bcc W(110) / 4 atomic planes of W2N (fcc metal with ordered N in half of its octahedral holes)(001) / bcc W(110) junction, listed from the bottom up, matched at 8:3:8 surface cells, strained by up to 3%, each crystal's close-packed rows turned from the last one's by 8° then 8° / DFT-PBEsol (remark: the same calculation in r2SCAN missed its lab check; an idealized interface; a layer is distorted or partly rebuilt; a lower structure may exist) / Wa(W2N on bottom W): 5.40 J/m^2